We ran r2SCAN on cubic BaSrYSbO6 (F-43m) and found that its computed least direct gap with spin-orbit coupling is 4.69 eV.
When rhombohedral KTlPb2Br6 (potassium thallium lead bromide) (R3) is calculated with r2SCAN+rVV10, the computed least direct gap with spin-orbit coupling is 1.82 eV.
We ran r2SCAN+rVV10 on YBiTe3 (R3m) and found that its computed least direct gap with spin-orbit coupling is 0.10 eV.
When orthorhombic RbSb(SO4)F2 (Pna21) is calculated with r2SCAN, the computed least direct gap with spin-orbit coupling is 5.40 eV.
When monoclinic Ca2GaSbO6 (P21/c) is calculated with r2SCAN, the computed least direct gap with spin-orbit coupling is 3.41 eV.
When monoclinic Rb2Hg3Br8 (rubidium mercury bromide) (C2/m) is calculated with r2SCAN+rVV10, the computed least direct gap with spin-orbit coupling is 2.78 eV.
When rhombohedral InSnBr3 (indium tin bromide) (R-3) is calculated with r2SCAN+rVV10, the computed least direct gap with spin-orbit coupling is 2.65 eV.
We ran r2SCAN on monoclinic Ra3Ca2Si2N6 (C2/c) and found that its computed least direct gap with spin-orbit coupling is 1.72 eV.
We ran r2SCAN+rVV10 on monoclinic Rb3Ba2PaS6 (rubidium barium protactinium sulfide) (C2/m) and found that its computed least direct gap with spin-orbit coupling is 2.19 eV.
We ran r2SCAN+rVV10 on monoclinic SrCa2SnSe4 (strontium calcium tin selenide) (P2/m) and found that its computed least direct gap with spin-orbit coupling is 2.06 eV.
We ran r2SCAN+rVV10 on BaPb3S4 (Cmmm) and found that its computed least direct gap with spin-orbit coupling is 0.44 eV.
We ran r2SCAN on orthorhombic AgSnSbS4 (Imma) and found that its computed least direct gap with spin-orbit coupling is 0.74 eV.